Computed values

According to BEEF-vdW on rev-vdW-DF2 geometries, an ordered monolayer of the alkene C6H12 (Ge-H* + R-CH=CH2 → Ge-CH2CH2R*, R = butyl) on H-capped Ge(111) (every first-layer Ge bearing a single H) (4.81 molecules per nm², 2 per cell) (remark: this kind of calculation missed its lab check; such changes were mostly too negative) has a coating-induced work function change Δφ from the vacuum level shift under flat-band conditions of -0.88 eV.

According to DD-PBE0 on HSE06 geometries, a pair made of Si on the Hf site and Al on the Hf site in HfO₂ (space group Pca2₁) (charge 0, spin 1/2, about C1 symmetry, nucleus: Hf with 7 O at 2.05 to 2.41 Å, 2.41 Å from the atom with the most spin) (remark: a lower, rearranged state exists; the electron may be partly the host's own; the isotropic part lacks core polarization) has a Hf-177 isotropic HFCC of -9.13 MHz and a dipolar ¹⁷⁷Hf hyperfine coupling constant T (A∥ = a_iso + 2T) of -0.47 MHz.